Calculated properties

Within harmonic transition-state theory on RPBE//rev-vdW-DF2, the MoSi2(110) surface step SiBrI2(a) → SiI2(a) + Br(a) (tetragonal phase, Mo/Si-terminated) is found to have a log₁₀ of the forward rate constant k_f (s⁻¹) at 200 °C of 9.2, a log₁₀ of the forward rate constant k_f (s⁻¹) at 300 °C of 9.8, a log₁₀ of the forward rate constant k_f (s⁻¹) at 400 °C of 10.1 and a log10 k_b (s⁻¹ per site, unit coverages) at 300 °C of 9.9.
the reaction Ru(C2H5)Cp(CO)2* → Ru(C2H5)(CO)2* + (Cp)* on Ru(10-15) precovered with 4.1 C2H5 per nm² (1.69 nm² cell) was studied in harmonic transition-state theory on r2SCAN+rVV10//rev-vdW-DF2 (remark: the same calculation in rev-vdW-DF2 missed its lab check on clean surfaces' barriers; the barrier may be far too high, as the path may not begin at the reactant's lowest pose; the saddle has no imaginary mode on a rigid slab; DFT didn't follow the whole path; may be too fast, as any rise to the separated fragments isn't counted), where its log₁₀ of the forward rate constant k_f (s⁻¹) at 200 °C equals 0.9, its log₁₀ of the forward rate constant k_f (s⁻¹) at 300 °C equals 3.2 and its log₁₀ of the forward rate constant k_f (s⁻¹) at 400 °C equals 4.7.
Within harmonic transition-state theory on optB88-vdW//rev-vdW-DF2, the reaction Co(tmeda)Cl2* → Co(tmeda)Cl* + Cl* on Co/Si-terminated CoSi(100) precovered with 3.8 I per nm² (1.56 nm² cell, tmeda: tetramethylethylenediamine) (remark: the same calculation in rev-vdW-DF2 missed its lab check on clean surfaces' barriers; the search may have missed a lower arrangement of the layer; may be too fast, as any rise to the separated fragments isn't counted) is found to have a log₁₀ of the forward rate constant k_f (s⁻¹) at 200 °C of 7.8, a log₁₀ of the forward rate constant k_f (s⁻¹) at 300 °C of 8.6 and a log₁₀ of the forward rate constant k_f (s⁻¹) at 400 °C of 9.1.
the reaction Al(Cp)* → Al* + (Cp)* on Al-terminated D023-ZrAl3(110) was studied in harmonic transition-state theory on RPBE//rev-vdW-DF2, where its log₁₀ of the forward rate constant k_f (s⁻¹) at 200 °C equals 4.9, its log₁₀ of the forward rate constant k_f (s⁻¹) at 300 °C equals 6.2, its log₁₀ of the forward rate constant k_f (s⁻¹) at 400 °C equals 7.2, its log10 k_b (s⁻¹ per site, unit coverages) at 300 °C equals 6.8 and its log10 γ at 300 °C, γ = reaction probability per gas-surface collision equals -0.3.
the reaction Cu(acac)* + H* → Cu* + Hacac* on Al/Cu-terminated θ-CuAl2(101) (Hacac: acetylacetone (enol), acac: acetylacetonate) was studied in harmonic transition-state theory on r2SCAN+rVV10//rev-vdW-DF2 (remark: the same calculation in rev-vdW-DF2 missed its lab check on barriers; the surface itself rearranges; a lower path, on which other bonds change too, may exist; an earlier saddle may be higher), where its log10 of the forward rate constant in s⁻¹ at 200 °C, per site at unit coverages equals -8.2, its log10 of the forward rate constant in s⁻¹ at 300 °C, per site at unit coverages equals -4.5, its log10 of the forward rate constant in s⁻¹ at 400 °C, per site at unit coverages equals -1.9 and its log10 k_b (s⁻¹ per site, unit coverages) at 300 °C equals 5.2.
the transfer of one hydrogen atom from N2H4* to the surface, leaving NH2NH*, on Rh(211) initially covered with 1.7 Cp rings/nm² (1.78 nm² cell) was studied in harmonic transition-state theory on rev-vdW-DF2 (remark: this method missed its lab check on clean surfaces' barriers; the search may have missed a lower arrangement of the layer), where its log₁₀ of the forward rate constant k_f (s⁻¹) at 200 °C equals 8.4, its log₁₀ of the forward rate constant k_f (s⁻¹) at 300 °C equals 9.2, its log₁₀ of the forward rate constant k_f (s⁻¹) at 400 °C equals 9.8 and its log10 k_b (s⁻¹ per site, unit coverages) at 300 °C equals 3.4.
Within harmonic transition-state theory on rev-vdW-DF2, the reaction Ir(EtCp)(chd)* + O* → Ir(chd)* + cyclo[C(CH2CH3)(O)CHCHCHCH]* on Ir(111) precovered with 7.4 O per nm² (1.61 nm² cell, chd: 1,3-cyclohexadiene) (remark: this method missed its lab check on clean surfaces' barriers; includes a transfer of charge that depends on the cell, and is probably overstated; an adsorbed state may be short-lived; the path may rise further; only an estimate, as no saddle converged; may be too fast, as any rise to the separated fragments isn't counted) is found to have a log10 of the forward rate constant in s⁻¹ at 200 °C, per site at unit coverages of -3.7, a log10 of the forward rate constant in s⁻¹ at 300 °C, per site at unit coverages of -0.8 and a log10 of the forward rate constant in s⁻¹ at 400 °C, per site at unit coverages of 1.3.
Within harmonic transition-state theory on rev-vdW-DF2, the reaction TiCpCl3* → TiCl3* + (Cp)* on Si-terminated C54-TiSi2(111) precovered with 8.8 Si per nm² (1.36 nm² cell) (remark: this method missed its lab check on clean surfaces' barriers; may be too fast, as any rise to the separated fragments isn't counted) is found to have a log₁₀ of the forward rate constant k_f (s⁻¹) at 200 °C of -3.9, a log₁₀ of the forward rate constant k_f (s⁻¹) at 300 °C of -1.1, a log₁₀ of the forward rate constant k_f (s⁻¹) at 400 °C of 0.9 and a log10 γ at 300 °C, γ = reaction probability per gas-surface collision of -13.6.
Within harmonic transition-state theory on optB88-vdW//rev-vdW-DF2, the loss of Cl from the adsorbed amidinate complex Al(Me-amd)Cl to form Al(Me-amd)* + Cl* on RuAl(110) with a mixed Al–Ru top layer (Me-amd: N,N'-dimethylacetamidinate) (remark: the same calculation in rev-vdW-DF2 missed its lab check on barriers) is found to have a log₁₀ of the forward rate constant k_f (s⁻¹) at 200 °C of 11.3, a log₁₀ of the forward rate constant k_f (s⁻¹) at 300 °C of 11.7, a log₁₀ of the forward rate constant k_f (s⁻¹) at 400 °C of 12.0 and a log10 k_b (s⁻¹ per site, unit coverages) at 300 °C of 12.7.
Within harmonic transition-state theory on r2SCAN+rVV10//rev-vdW-DF2, the reaction CoCl2* + Si* → CoCl* + SiCl* on Co/Si-terminated CoSi2(110) (remark: the same calculation in rev-vdW-DF2 missed its lab check on barriers; the saddle is only one stage's, and another may be higher; DFT didn't follow the whole path) is found to have a log10 of the forward rate constant in s⁻¹ at 200 °C, per site at unit coverages of 6.4, a log10 of the forward rate constant in s⁻¹ at 300 °C, per site at unit coverages of 7.5, a log10 of the forward rate constant in s⁻¹ at 400 °C, per site at unit coverages of 8.3 and a log10 k_b (s⁻¹ per site, unit coverages) at 300 °C of -6.3.
the step MoO2Br2* + B* → MoO2Br* + BBr* on Mo(110) with a preadsorbed B coverage of 23.2 nm⁻² (1.12 nm² cell) was studied in harmonic transition-state theory on rev-vdW-DF2 (remark: this method missed its lab check on clean surfaces' barriers; a ligand has nearly left the adsorbed molecule; may be too fast, as any rise to the separated fragments isn't counted), where its log10 of the forward rate constant in s⁻¹ at 200 °C, per site at unit coverages equals 4.3, its log10 of the forward rate constant in s⁻¹ at 300 °C, per site at unit coverages equals 5.8 and its log10 of the forward rate constant in s⁻¹ at 400 °C, per site at unit coverages equals 6.8.
Within harmonic transition-state theory on rev-vdW-DF2, the reaction Ni(iPr-amd)2* → Ni(CH3CH(CH3)NC(CH3)NC(CH3)CH3)(iPr-amd)* + H* on Al/Ni-terminated NiAl(110) precovered with 8.5 H per nm² (1.64 nm² cell, iPr-amd: N,N'-diisopropylacetamidinate) (remark: this method missed its lab check on clean surfaces' barriers; the barrier may be far too high, as the path may not begin at the reactant's lowest pose; the surface itself rearranges; may be too fast, as any rise to the separated fragments isn't counted) is found to have a log₁₀ of the forward rate constant k_f (s⁻¹) at 200 °C of 7.0, a log₁₀ of the forward rate constant k_f (s⁻¹) at 300 °C of 8.2 and a log₁₀ of the forward rate constant k_f (s⁻¹) at 400 °C of 9.0.
the reaction CO* → C* + O* on Si-terminated NiSi2(111) precovered with 15.6 Si per nm² (1.15 nm² cell) was studied in harmonic transition-state theory on r2SCAN+rVV10//rev-vdW-DF2 (remark: the same calculation in rev-vdW-DF2 missed its lab check on clean surfaces' barriers; the barrier may be too high, as the path starts above the reactants' lowest state; the surface itself rearranges), where its log₁₀ of the forward rate constant k_f (s⁻¹) at 200 °C equals 0.3, its log₁₀ of the forward rate constant k_f (s⁻¹) at 300 °C equals 1.9, its log₁₀ of the forward rate constant k_f (s⁻¹) at 400 °C equals 3.0 and its log10 γ at 300 °C, γ = reaction probability per gas-surface collision equals -11.0.
Within harmonic transition-state theory on optB88-vdW//rev-vdW-DF2, the reaction Al(CH3)* + H* → Al* + CH4* on Al/Cu-terminated η2-CuAl(001) (axes b < c < a) (remark: the same calculation in rev-vdW-DF2 missed its lab check on barriers; a lower minimum lies just before the saddle) is found to have a log10 of the forward rate constant in s⁻¹ at 200 °C, per site at unit coverages of -3.2, a log10 of the forward rate constant in s⁻¹ at 300 °C, per site at unit coverages of -0.4 and a log10 of the forward rate constant in s⁻¹ at 400 °C, per site at unit coverages of 1.5.
Within harmonic transition-state theory on r2SCAN+rVV10//rev-vdW-DF2, the reaction TaHCp2(NH)* → TaCp2(NH)* + H* on N-terminated ε-TaN(10-11) (remark: the same calculation in rev-vdW-DF2 missed its lab check on barriers) is found to have a log₁₀ of the forward rate constant k_f (s⁻¹) at 200 °C of 12.0, a log₁₀ of the forward rate constant k_f (s⁻¹) at 300 °C of 12.2, a log₁₀ of the forward rate constant k_f (s⁻¹) at 400 °C of 12.4 and a log10 k_b (s⁻¹ per site, unit coverages) at 300 °C of 7.5.
the reaction NiCp2* → Ni(Cp)* + (Cp)* on Ni/Si-terminated NiSi(111) precovered with 5.2 CH3 per nm² (1.54 nm² cell) was studied in harmonic transition-state theory on rev-vdW-DF2 (remark: this method missed its lab check on clean surfaces' barriers; a lower path, on which other bonds change too, may exist; DFT didn't follow the whole path; the saddle is mainly another motion than the bond's breaking; may be too fast, as any rise to the separated fragments isn't counted), where its log₁₀ of the forward rate constant k_f (s⁻¹) at 200 °C equals -5.4, its log₁₀ of the forward rate constant k_f (s⁻¹) at 300 °C equals -2.2, its log₁₀ of the forward rate constant k_f (s⁻¹) at 400 °C equals 0.0 and its log10 of the unblocked reaction probability per gas-surface encounter at 300 °C (no blocking by the layer) equals -17.3.
Within harmonic transition-state theory on optB88-vdW//rev-vdW-DF2, SiH3CH3* → SiH2CH3* + H* on TaSi2(10-12), Si-terminated, 7.9 CH3O nm⁻² precoverage (1.53 nm² cell) (remark: the same calculation in rev-vdW-DF2 missed its lab check on clean surfaces' barriers; the surface itself rearranges; the layer rearranges into a lower form than its reference; an adsorbed state may be short-lived; it may split as it lands; the layer has a lower arrangement that the search missed; counts from the reactant's rearranged layer; the top may be too high, as its layer is in a higher form than the reactant's; the search may have missed a lower arrangement of the layer; may include a further rebuilding of the surface; the barrier may be far too high, as the top wasn't joined to the reactant; no saddle, as the path falls straight to the products) is found to have a log₁₀ of the forward rate constant k_f (s⁻¹) at 200 °C of 3.4, a log₁₀ of the forward rate constant k_f (s⁻¹) at 300 °C of 4.5 and a log₁₀ of the forward rate constant k_f (s⁻¹) at 400 °C of 5.2.
Within harmonic transition-state theory on optB88-vdW//rev-vdW-DF2, the reaction ZrCpCl3* → Zr(cyclo[CCHCHCHCH])Cl3* + H* on Si-terminated ZrSi2(021) (axes c < a < b) (remark: the same calculation in rev-vdW-DF2 missed its lab check on barriers; the barrier may be too low, as DFT didn't follow the whole path) is found to have a log₁₀ of the forward rate constant k_f (s⁻¹) at 200 °C of 0.9, a log₁₀ of the forward rate constant k_f (s⁻¹) at 300 °C of 3.0, a log₁₀ of the forward rate constant k_f (s⁻¹) at 400 °C of 4.4, a log10 k_b (s⁻¹ per site, unit coverages) at 300 °C of -0.2 and a log10 γ at 300 °C, γ = reaction probability per gas-surface collision of -1.9.
the reaction Hf(CH3)2Cp2* + H* → Hf(CH3)Cp2* + CH4* on Si-terminated HfSi(210) (axes b < c < a) was studied in harmonic transition-state theory on RPBE//rev-vdW-DF2 (remark: the saddle is only one stage's, and another may be higher; DFT didn't follow the whole path), where its log10 of the forward rate constant in s⁻¹ at 200 °C, per site at unit coverages equals -2.6, its log10 of the forward rate constant in s⁻¹ at 300 °C, per site at unit coverages equals 0.1, its log10 of the forward rate constant in s⁻¹ at 400 °C, per site at unit coverages equals 2.1 and its log10 k_b (s⁻¹ per site, unit coverages) at 300 °C equals -1.5.
Within harmonic transition-state theory on optB88-vdW//rev-vdW-DF2, the reaction CoCp2* + O* → Co(Cp)* + cyclo[CH(O)CHCHCHCH]* on Co(0001) (remark: the same calculation in rev-vdW-DF2 missed its lab check on barriers; only an estimate, as no saddle converged) is found to have a log10 of the forward rate constant in s⁻¹ at 200 °C, per site at unit coverages of -0.7, a log10 of the forward rate constant in s⁻¹ at 300 °C, per site at unit coverages of 1.6, a log10 of the forward rate constant in s⁻¹ at 400 °C, per site at unit coverages of 3.1 and a log10 k_b (s⁻¹ per site, unit coverages) at 300 °C of -0.6.
Within harmonic transition-state theory on optB88-vdW//rev-vdW-DF2, the reaction Sc(Me-amd)2* + H* → Sc(Me-amd)* + HMe-amd* on Sc/Si-terminated ScSi(010) (axes c < a < b) (HMe-amd: N,N'-dimethylacetamidine, Me-amd: N,N'-dimethylacetamidinate) (remark: the same calculation in rev-vdW-DF2 missed its lab check on barriers; the saddle is only one stage's, and another may be higher; DFT didn't follow the whole path) is found to have a log10 of the forward rate constant in s⁻¹ at 200 °C, per site at unit coverages of -19.7, a log10 of the forward rate constant in s⁻¹ at 300 °C, per site at unit coverages of -14.0, a log10 of the forward rate constant in s⁻¹ at 400 °C, per site at unit coverages of -10.0 and a log10 k_b (s⁻¹ per site, unit coverages) at 300 °C of 10.0.
the elementary step AlCl* → Al* + Cl* on the mixed Al/Rh-terminated RhAl(110) surface bearing 8.9 pre-adsorbed O per nm² (1.01 nm² cell) was studied in harmonic transition-state theory on optB88-vdW//rev-vdW-DF2 (remark: the same calculation in rev-vdW-DF2 missed its lab check on clean surfaces' barriers; the surface itself rearranges; the layer rearranges into a higher form than its reference, and a lower one may exist; the saddle has no imaginary mode on a rigid slab; may include a further rebuilding of the surface), where its log₁₀ of the forward rate constant k_f (s⁻¹) at 200 °C equals -3.5, its log₁₀ of the forward rate constant k_f (s⁻¹) at 300 °C equals -0.8 and its log₁₀ of the forward rate constant k_f (s⁻¹) at 400 °C equals 1.2.
the elementary step cyclo[CH2CH2CH2CHCH]* → cyclo[CH2CH2CHCHCH]* + H* on the Si/Ti-terminated Ti5Si3(0001) surface was studied in harmonic transition-state theory on rev-vdW-DF2 (remark: this method missed its lab check on barriers; the program warned about an electronic state), where its log₁₀ of the forward rate constant k_f (s⁻¹) at 200 °C equals 6.9, its log₁₀ of the forward rate constant k_f (s⁻¹) at 300 °C equals 7.9, its log₁₀ of the forward rate constant k_f (s⁻¹) at 400 °C equals 8.7, its log10 k_b (s⁻¹ per site, unit coverages) at 300 °C equals 0.2 and its log10 γ at 300 °C, γ = reaction probability per gas-surface collision equals 0.0.
Within harmonic transition-state theory on rev-vdW-DF2, the reaction Ni(CH2CHCH)* → Ni* + CH2CHCH* on Ni-terminated δ-Ni2Si(100) (axes b < a < c) precovered with 8.6 SiCl per nm² (1.05 nm² cell) (remark: this method missed its lab check on clean surfaces' barriers; the layer rearranges into a higher form than its reference, and a lower one may exist; the layer has a lower arrangement that the search missed; the barrier may be far too high, as the path may not begin at the reactant's lowest pose; the saddle has no imaginary mode on a rigid slab) is found to have a log₁₀ of the forward rate constant k_f (s⁻¹) at 200 °C of -11.1, a log₁₀ of the forward rate constant k_f (s⁻¹) at 300 °C of -6.9 and a log₁₀ of the forward rate constant k_f (s⁻¹) at 400 °C of -4.0.